DFT results

cesium rubidium tungsten sulfide Cs3RbW2S8 (P-3m1) / r²SCAN with spin–orbit coupling / r2SCAN band gap with spin-orbit coupling 2.42 eV